Calculated properties

* amorphous InGaZnO4 (cooled at 3 K/ps), O atom (bonded to 1 In and 2 Ga; to 2 In and 2 Ga without the defect; 3.25 Å from the defect) at an O vacancy (charge +2; the missing O was bonded to 1 In, 1 Ga and 2 Zn; nearest metals Zn at 1.8 Å, Zn at 1.8 Å, Ga at 2.7 Å, In at 3.0 Å and Zn at 3.0 Å): DFT-r2SCAN (remark: such values missed their lab check; a learned potential made the glass; includes a lasting rearrangement of the glass) ¹⁷O quadrupolar coupling constant C_Q -4.58 MHz, quadrupolar asymmetry parameter η$_{Q}$ 0.84